First-principles data

- ordered LiBr0.75Cl0.25 (Pmn21, #31): r2SCAN mean Bader basin volume (Li) 3.8 Å³, mean Bader basin volume (Br) 45.1 Å³, mean Bader basin volume (Cl) 38.9 Å³
- ScRhPtSn (F-43m, #216): r2SCAN mean Bader basin volume (Sc) 9.9 Å³, mean Bader basin volume (Rh) 19.3 Å³, mean Bader basin volume (Pt) 22.1 Å³, mean Bader basin volume (Sn) 16.9 Å³